Calculations on GdCu3O3 (P6_3/mmc) with DFT-r2SCAN yield a formation energy from the elements of -1.34 eV per atom.
With r2SCAN+rVV10, we obtain for CuCF6 (I4/mcm) a crystallographic density D_x of 3.07 g/cm3, a signed distance to the hull of all other phases (positive above) of 120 meV per atom and a crystal binding energy relative to isolated atoms of 3.99 eV per atom.
Calculations on beta-AlF3 with the RPA on two polymorphs yield a RPA correction to the energy relative to the starting structure of 0.0 meV per atom, an energy with respect to the starting phase in the random-phase approximation of 0.0 meV per atom and an additional stabilization from the RPA relative to the starting structure of 0.0 meV per atom.
With the RPA on formation and cohesion (on r2SCAN's orbitals), we obtain for AuBe12 (I4/mmm) an E_coh (RPA) of 3.11 eV per atom and an E_f (RPA) of 0.09 eV per atom.
Calculations on ZrPtGe (F-43m) with DFT-r2SCAN yield a crystallographic density D_x of 10.16 g/cm3, a signed distance to the hull of all other phases (positive above) of -225 meV per atom and a crystal binding energy relative to isolated atoms of 6.20 eV per atom.
Calculations on CdTlAs (R-3m) with DFT-r2SCAN yield a formation energy from the elements of -0.14 eV per atom.
Calculations on a (001) slab of Na5LiB6O12 (P1) with DFT-r2SCAN yield a surface energy γ of 0.65 J m⁻².
With DFT-r2SCAN, we obtain for BeB10C4 (C2) a mean atomic volume of 7.0 A^3/atom.
Calculations on the (010) surface of Tl3In2O5(OH)5 (Pmn21) with r2SCAN+rVV10 yield a surface energy γ of 0.88 J m⁻².
Calculations on Ba2Zn11Mn2As2Te6Se6 (P-4m2) with r2SCAN+rVV10 yield a crystallographic density D_x of 5.62 g/cm3, a signed distance to the hull of all other phases (positive above) of 33 meV per atom and a crystal binding energy relative to isolated atoms of 3.13 eV per atom.
With DFT-r2SCAN, we obtain for ordered Sn0.5Ge0.5 (P6_3mc) a net magnetic moment μ of 0.00 Bohr magnetons per atom.
With DFT-r2SCAN, we obtain for a (104) slab of Fe3CoAl4 (P4/mmm) a work function φ of 4.59 eV.